Task: estimate the LDA result for As2H2O6Zr in P-3, #147.
Answer: CBM effective mass 1.13 m_0

Task: estimate the HSE06 result for CdLi2Se4Si in I-42m, #121.
Answer: CBM effective mass 0.21 m_0

Task: estimate the MVS result for Ca3STe2 in I4/mmm, #139 (remark: doubtful).
Answer: CBM effective mass 0.37 m_0

Q: What does HISS give for Cd2Zn3STe4 in R3m?
A: The CBM effective mass is 0.17 m_0.